Simulation summary

When Ga<sub>4</sub>SiO<sub>8</sub> (space group C2/m) (at 300 K) is calculated with DFT-r2SCAN, the cubic anharmonicity of the forces at classical thermal amplitudes as a percentage of the harmonic term is 13, the 4ph percentage of the scattering rate of heat-carrying modes is 6 and the 100 × κ<sub>C</sub>/(κ<sub>P</sub> + κ<sub>C</sub>) is 4.
We ran DFT-r2SCAN on barium aluminum tantalate (Ba<sub>2</sub>AlTaO<sub>6</sub>) (space group R-3m) (at 600 K) and found that its cubic anharmonicity of the forces at classical thermal amplitudes as a percentage of the harmonic term is 20, its 4ph percentage of the scattering rate of heat-carrying modes is 9 and its 100 × κ<sub>C</sub>/(κ<sub>P</sub> + κ<sub>C</sub>) is 23.
We ran r²SCAN+rVV10 on MgSrBaAs<sub>2</sub> (space group Cmc2<sub>1</sub>) (at 600 K) and found that its cubic anharmonicity of the forces at classical thermal amplitudes as a percentage of the harmonic term is 25, its 4ph percentage of the scattering rate of heat-carrying modes is 9 and its 100 × κ<sub>C</sub>/(κ<sub>P</sub> + κ<sub>C</sub>) is 12.
When terbium orthoferrite (TbFeO<sub>3</sub>) (space group Pnma) (at 300 K) is calculated with r²SCAN+U, the cubic anharmonicity of the forces at classical thermal amplitudes as a percentage of the harmonic term is 14, the 4ph percentage of the scattering rate of heat-carrying modes is 9 and the 100 × κ<sub>C</sub>/(κ<sub>P</sub> + κ<sub>C</sub>) is 8.
We ran r²SCAN+rVV10 on Pb2HgO2I2 (space group C2/m) (at 600 K) and found that its cubic anharmonicity of the forces at classical thermal amplitudes as a percentage of the harmonic term is 29, its 4ph percentage of the scattering rate of heat-carrying modes is 22 and its 100 × κ<sub>C</sub>/(κ<sub>P</sub> + κ<sub>C</sub>) is 19.
When Dy2O2S (space group P-3m1) (at 300 K) is calculated with DFT-r2SCAN, the cubic anharmonicity of the forces at classical thermal amplitudes as a percentage of the harmonic term is 14, the 4ph percentage of the scattering rate of heat-carrying modes is 4 and the 100 × κ<sub>C</sub>/(κ<sub>P</sub> + κ<sub>C</sub>) is 1.
When Zn<sub>2</sub>Sr<sub>2</sub>As<sub>3</sub> (space group C2/m) (at 300 K) is calculated with DFT-r2SCAN, the cubic anharmonicity of the forces at classical thermal amplitudes as a percentage of the harmonic term is 22, the 4ph percentage of the scattering rate of heat-carrying modes is 6 and the 100 × κ<sub>C</sub>/(κ<sub>P</sub> + κ<sub>C</sub>) is 10.
When PdSiSeS2 (space group C2/m) (at 600 K) is calculated with r²SCAN+rVV10, the cubic anharmonicity of the forces at classical thermal amplitudes as a percentage of the harmonic term is 24, the 4ph percentage of the scattering rate of heat-carrying modes is 18 and the 100 × κ<sub>C</sub>/(κ<sub>P</sub> + κ<sub>C</sub>) is 2.
When antifluorite Rb2Se (space group Fm-3m) (at 300 K) is calculated with r²SCAN+rVV10, the cubic anharmonicity of the forces at classical thermal amplitudes as a percentage of the harmonic term is 30, the 4ph percentage of the scattering rate of heat-carrying modes is 16 and the 100 × κ<sub>C</sub>/(κ<sub>P</sub> + κ<sub>C</sub>) is 3.
We ran DFT-r2SCAN on 10H-zinc sulfide (at 300 K) and found that its cubic anharmonicity of the forces at classical thermal amplitudes as a percentage of the harmonic term is 21, its 4ph percentage of the scattering rate of heat-carrying modes is 17 and its 100 × κ<sub>C</sub>/(κ<sub>P</sub> + κ<sub>C</sub>) is 2.
When AgCuGa2O4 (space group P-6m2) (at 300 K) is calculated with DFT-r2SCAN, the cubic anharmonicity of the forces at classical thermal amplitudes as a percentage of the harmonic term is 16, the 4ph percentage of the scattering rate of heat-carrying modes is 8 and the 100 × κ<sub>C</sub>/(κ<sub>P</sub> + κ<sub>C</sub>) is 1.
We ran DFT-r2SCAN on LaSF (space group P63/mmc) (at 300 K) and found that its cubic anharmonicity of the forces at classical thermal amplitudes as a percentage of the harmonic term is 15, its 4ph percentage of the scattering rate of heat-carrying modes is 6 and its 100 × κ<sub>C</sub>/(κ<sub>P</sub> + κ<sub>C</sub>) is 4.
We ran r²SCAN+rVV10 on ZnCdMg<sub>2</sub>Se<sub>4</sub> (space group I-42m) (at 300 K) and found that its cubic anharmonicity of the forces at classical thermal amplitudes as a percentage of the harmonic term is 22, its 4ph percentage of the scattering rate of heat-carrying modes is 17 and its 100 × κ<sub>C</sub>/(κ<sub>P</sub> + κ<sub>C</sub>) is 1.
When Hg<sub>2</sub>MgTe<sub>3</sub> (space group Cmc2<sub>1</sub>) (at 300 K) is calculated with r²SCAN+rVV10, the cubic anharmonicity of the forces at classical thermal amplitudes as a percentage of the harmonic term is 28, the 4ph percentage of the scattering rate of heat-carrying modes is 39 and the 100 × κ<sub>C</sub>/(κ<sub>P</sub> + κ<sub>C</sub>) is 23.
We ran DFT-r2SCAN on CuAgPO<sub>4</sub> (space group P2<sub>1</sub>/c) (at 300 K) and found that its cubic anharmonicity of the forces at classical thermal amplitudes as a percentage of the harmonic term is 15, its 4ph percentage of the scattering rate of heat-carrying modes is 18 and its 100 × κ<sub>C</sub>/(κ<sub>P</sub> + κ<sub>C</sub>) is 41.
When MnCu<sub>3</sub>Se<sub>2</sub>S<sub>2</sub> (space group Cmm2) (at 300 K) is calculated with DFT-r2SCAN, the cubic anharmonicity of the forces at classical thermal amplitudes as a percentage of the harmonic term is 24, the 4ph percentage of the scattering rate of heat-carrying modes is 16 and the 100 × κ<sub>C</sub>/(κ<sub>P</sub> + κ<sub>C</sub>) is 1.